{"formula": "CuTi", "sg": "P-6m2, No. 187", "case": "neutral vacancy on the Cu sublattice (V_Cu), Cu-rich limit, 36-atom supercell", "xc": "PET-OMat-S (machine-learned potential)", "defect formation energy [eV]": 1.2}
{"formula": "NbTiSr2O6", "sg": "P4/mmm, No. 123", "case": "neutral vacancy on the O sublattice (V_O) (next to 2 Nb), 30-atom simulation cell, with respect to the elemental phases", "xc": "r²SCAN+D3(BJ)-ATM", "remark": "doubtful: it includes the strain energy of another functional's geometry", "defect formation energy [eV]": 6.5}
{"formula": "Ru", "sg": "Fm-3m, No. 225", "case": "neutral C interstitial (C_i), 27-atom simulation cell, with respect to the elemental phases", "xc": "PBE", "defect formation energy [eV]": 0.3}
{"formula": "InSb-I", "case": "neutral Li interstitial (Li_i), Sb-rich limit, 32-atom supercell", "xc": "r2SCAN", "remark": "doubtful", "defect formation energy [eV]": -0.5}
{"formula": "trigonal Te", "sg": "P3121, No. 152", "case": "neutral vacancy (V_Te), 27-atom simulation cell, with respect to the elemental phases", "xc": "PET-OMAD-S (machine-learned potential)", "remark": "doubtful: it includes the strain energy of another functional's geometry", "defect formation energy [eV]": 0.7, "observed": "Te (P3121): vacancy formation energy = 0.8 eV (single crystal, approximate, from quenched-in acceptor concentration attributed to vacancies, quenching)"}
{"formula": "Si2CGe", "sg": "P63mc, No. 186", "case": "neutral antisite Ge on the Si sublattice (Ge_Si) (4-fold site), 32-atom simulation cell, with respect to the elemental phases", "xc": "PBE", "defect formation energy [eV]": 0.6}
{"formula": "ZrSc2As2Se2", "sg": "Pmmm, No. 47", "case": "neutral vacancy on the As sublattice (V_As) (6-fold site), 28-atom simulation cell, with respect to the elemental phases", "xc": "PET-OMat-S (machine-learned potential)", "defect formation energy [eV]": 3.1}
{"formula": "Mg3PAs", "sg": "Pmm2", "case": "neutral As-on-P antisite, 30-atom cell, from the pure elements", "xc": "PET-OMat-S (machine-learned potential)", "defect formation energy [eV]": 0.1}
{"formula": "NiFe3", "sg": "Fm-3m, No. 225", "case": "neutral vacancy on the Ni sublattice (V_Ni), Fe-rich limit, 32-atom supercell", "xc": "PBEsol", "defect formation energy [eV]": 2.1}
{"formula": "Ga3AlAsSb3", "sg": "R3m", "case": "neutral Sb-on-As antisite, 32-atom cell, from the pure elements", "xc": "rev-vdW-DF2", "remark": "doubtful: it includes the strain energy of another functional's geometry", "defect formation energy [eV]": 0.6}
{"formula": "Ti4Mo2AlSn", "sg": "R-3m", "case": "neutral Sn-on-Mo antisite, 32-atom cell, from the pure elements", "xc": "PBE", "defect formation energy [eV]": 0.1}
{"formula": "2H-SiC", "case": "neutral vacancy on the Si sublattice (V_Si), C-rich limit, 36-atom supercell", "xc": "SCAN", "remark": "doubtful: it includes the strain energy of another functional's geometry", "defect formation energy [eV]": 7.0}
{"formula": "WTaTe4", "sg": "P-6m2, No. 187", "case": "neutral antisite Ta on the W sublattice (Ta_W), 24-atom simulation cell, with respect to the elemental phases", "xc": "r²SCAN+rVV10", "remark": "doubtful: it includes the strain energy of another functional's geometry", "defect formation energy [eV]": -0.9}
{"formula": "NiO", "sg": "R-3m, No. 166", "case": "neutral O self-interstitial (O_i), O-rich limit, 28-atom supercell", "xc": "AM05", "remark": "doubtful: it includes the strain energy of another functional's geometry", "defect formation energy [eV]": 1.4}
{"formula": "TlLuSe2", "sg": "R-3m, No. 166", "case": "neutral Cu interstitial (Cu_i), 28-atom simulation cell, with respect to the elemental phases", "xc": "PBEsol", "defect formation energy [eV]": 1.8}
{"formula": "Cd3S2Se", "sg": "P3m1, No. 156", "case": "neutral antisite S on the Se sublattice (S_Se), 24-atom simulation cell, with respect to the elemental phases", "xc": "MACE-MPA-0+D3(BJ) (machine-learned potential)", "defect formation energy [eV]": -0.3}
{"formula": "Cs2GeCl6", "sg": "Fm-3m, No. 225", "case": "neutral Cs self-interstitial (Cs_i), 36-atom simulation cell, with respect to the elemental phases", "xc": "optB86b-vdW", "remark": "doubtful: it includes the strain energy of another functional's geometry", "defect formation energy [eV]": -0.1}
{"formula": "BC2As", "sg": "Pmm2, No. 25", "case": "neutral H interstitial (H_i), biaxially strained by +1% in the (100) plane, supercell of 32 atoms, pure-element chemical potentials", "xc": "PBE", "remark": "doubtful: it includes the strain energy of another functional's geometry", "defect formation energy [eV]": 0.2}
{"formula": "SnSi4C3Ge2", "sg": "Cm, No. 8", "case": "neutral antisite Sn on the Si sublattice (Sn_Si) (site 3 of 4), 30-atom simulation cell, with respect to the elemental phases", "xc": "PET-OMat-S (machine-learned potential)", "defect formation energy [eV]": 0.1}
{"formula": "CuNaSe", "sg": "Cmme, No. 67", "case": "neutral Se self-interstitial (Se_i), biaxially strained by +0.8% in the (110) plane, supercell of 24 atoms, pure-element chemical potentials", "xc": "LDA", "remark": "doubtful: it includes the strain energy of another functional's geometry", "defect formation energy [eV]": 0.3}
{"formula": "SnSi5C6", "sg": "P3m1, No. 156", "case": "neutral vacancy on the Si sublattice (V_Si) (site 2 of 5), 36-atom simulation cell, with respect to the elemental phases", "xc": "revPBE", "remark": "doubtful: it includes the strain energy of another functional's geometry", "defect formation energy [eV]": 6.8}
{"formula": "SnGe13Si2", "sg": "P3m1, No. 156", "case": "neutral vacancy on the Sn sublattice (V_Sn), 64-atom simulation cell, with respect to the elemental phases", "xc": "SevenNet-0 (machine-learned potential)", "defect formation energy [eV]": 0.7}
{"formula": "Al2In4P3Sb3", "sg": "P3m1, No. 156", "case": "neutral vacancy on the Sb sublattice (V_Sb) (next to 3 Al and 1 In), 36-atom simulation cell, with respect to the elemental phases", "xc": "LAK", "remark": "doubtful: it includes the strain energy of another functional's geometry", "defect formation energy [eV]": 3.5}
{"formula": "BeGePAs", "sg": "R3m, No. 160", "case": "neutral antisite As on the Ge sublattice (As_Ge), 28-atom simulation cell, with respect to the elemental phases", "xc": "LDA", "remark": "doubtful: it includes the strain energy of another functional's geometry", "defect formation energy [eV]": 1.0}
{"formula": "AlGaIn2O6", "sg": "Cm, No. 8", "case": "neutral vacancy on the O sublattice (V_O) (site 1 of 6), 30-atom simulation cell, with respect to the elemental phases", "xc": "MACE-MPA-0 (machine-learned potential)", "defect formation energy [eV]": 4.4}
{"formula": "GaIn3S6", "sg": "R3, No. 146", "case": "neutral Xe interstitial (Xe_i), 30-atom simulation cell, with respect to the elemental phases", "xc": "SevenNet-0 (machine-learned potential)", "remark": "doubtful: the cells may differ in a second way, such as a distortion that only some of them made, so their differences needn't come from the stated change", "defect formation energy [eV]": 2.5}
{"formula": "PbBr2", "sg": "P63mc, No. 186", "case": "neutral vacancy on the Pb sublattice (V_Pb), Br-rich limit, 24-atom supercell", "xc": "rev-vdW-DF2", "defect formation energy [eV]": 0.7}
{"formula": "WMo3Te8", "sg": "Imm2", "case": "neutral Te vacancy (site 3 of 4), 24-atom cell, from the pure elements", "xc": "LDA", "remark": "doubtful: it includes the strain energy of another functional's geometry", "defect formation energy [eV]": 3.3}
{"formula": "Al2GaInO6", "sg": "Cm, No. 8", "case": "neutral vacancy on the O sublattice (V_O) (next to 2 Al, 1 Ga and 1 In), 30-atom simulation cell, with respect to the elemental phases", "xc": "WC", "remark": "doubtful: it includes the strain energy of another functional's geometry", "defect formation energy [eV]": 4.5}
{"formula": "rock-salt YAs", "sg": "Fm-3m", "case": "neutral Li interstitial, 32-atom cell, Y-rich", "xc": "WC", "remark": "doubtful: it includes the strain energy of another functional's geometry", "defect formation energy [eV]": 0.6}
{"formula": "Ga3In4As7", "sg": "Cm, No. 8", "case": "neutral vacancy on the In sublattice (V_In) (site 2 of 4), 42-atom simulation cell, with respect to the elemental phases", "xc": "MACE-MPA-0+D3(BJ) (machine-learned potential)", "defect formation energy [eV]": 2.2}
{"formula": "Ge2InSbSe5", "sg": "P3m1, No. 156", "case": "neutral Ge self-interstitial (Ge_i), 36-atom simulation cell, with respect to the elemental phases", "xc": "PET-OMat-S (machine-learned potential)", "remark": "doubtful: it includes the strain energy of another functional's geometry", "defect formation energy [eV]": 0.5}